tetragonal strontium aluminum hafnium oxide (SrAl₂HfO₆) (P4/mmm, tetragonal) | DFT (PBE) | elastic constant C13 106.5 GPa | elastic constant C33 347.1 GPa | elastic constant C44 141.3 GPa | Poisson's ratio (Hill average) 0.224 | longitudinal speed of sound in a polycrystal 7.368 km/s | transverse speed of sound in a polycrystal 4.396 km/s